| Crystal | System | Method | Adsorption energy (negative if bound) [eV] |
|---|---|---|---|
| EtCOOH adsorbed on bare α-MoO3(010) | coverage 0.77 per nm², intact | HSE06-D3//r2SCAN+rVV10 | -0.47 |